Computed values

Calculations on Ag3AuIn2 (#65) with DFT (r2SCAN) yield a nearest neighbours (Au–In) of 2.90 Å, a nearest neighbours (Ag–In) of 2.94 Å and a nearest neighbours (Ag–Ag) of 2.96 Å.

With DFT (r2SCAN), we obtain for La4ON3 (Pm-3m) a nearest neighbours (La–N) of 2.63 Å and a nearest neighbours (La–O) of 2.63 Å.

With DFT (r2SCAN), we obtain for La2Pt4Al3Sn (#115) a nearest neighbours (Pt–Al) of 2.48 Å, a nearest neighbours (Pt–Sn) of 2.66 Å and a nearest neighbours (La–Pt) of 3.34 Å.

With DFT (r2SCAN), we obtain for Y2Sn (#62) a nearest neighbours (Y–Sn) of 3.15 Å.

Calculations on SmAgS2 (P43212) with DFT (r2SCAN) yield a nearest neighbours (Ag–S) of 2.48 Å and a nearest neighbours (Sm–S) of 2.79 Å.

With DFT (r2SCAN), we obtain for Ni12CuAl3 (#123) a nearest neighbours (Ni–Cu) of 2.48 Å, a nearest neighbours (Ni–Ni) of 2.48 Å and a nearest neighbours (Ni–Al) of 2.49 Å.

Calculations on C20H18N8NiS4 (P-1) with r²SCAN+rVV10 yield a nearest neighbours (N–H) of 1.02 Å, a nearest neighbours (C–H) of 1.08 Å, a nearest neighbours (C–N) of 1.16 Å, a nearest neighbours (C–C) of 1.37 Å, a nearest neighbours (C–S) of 1.73 Å and a nearest neighbours (Ni–S) of 2.15 Å.

With r²SCAN+rVV10, we obtain for Na5AuCl4 (#139) a nearest neighbours (Na–Cl) of 2.75 Å and a nearest neighbours (Na–Au) of 2.82 Å.

Calculations on Li6FeV3(PO4)6 (P1) with r²SCAN+U yield a nearest neighbours (P–O) of 1.51 Å, a nearest neighbours (Li–O) of 1.92 Å, a nearest neighbours (V–O) of 1.93 Å and a nearest neighbours (Fe–O) of 1.96 Å.

Calculations on Li2MnTi2S6 (#12) with DFT (r2SCAN) yield a nearest neighbours (Ti–S) of 2.43 Å, a nearest neighbours (Mn–S) of 2.50 Å and a nearest neighbours (Li–S) of 2.58 Å.

Calculations on BaCu3As2 (#12) with DFT (r2SCAN) yield a nearest neighbours (Cu–As) of 2.39 Å and a nearest neighbours (Ba–As) of 3.32 Å.

Calculations on barium zincate (BaZnO2) (#166) with DFT (r2SCAN) yield a nearest neighbours (Zn–O) of 1.74 Å and a nearest neighbours (Ba–O) of 2.70 Å.

With DFT (r2SCAN), we obtain for SrPt2Sb2 (#129) a nearest neighbours (Pt–Sb) of 2.64 Å and a nearest neighbours (Sr–Pt) of 3.46 Å.

With r²SCAN+rVV10, we obtain for Na2MoS4 (#11) a nearest neighbours (Mo–S) of 2.17 Å and a nearest neighbours (Na–S) of 2.87 Å.

Calculations on RbBeAmF6 (#11) with DFT (r2SCAN) yield a nearest neighbours (Be–F) of 1.54 Å, a nearest neighbours (Am–F) of 2.35 Å and a nearest neighbours (Rb–F) of 2.87 Å.

With DFT (r2SCAN), we obtain for YSi3 (I4/mmm) a nearest neighbours (Si–Si) of 2.40 Å and a nearest neighbours (Y–Si) of 2.98 Å.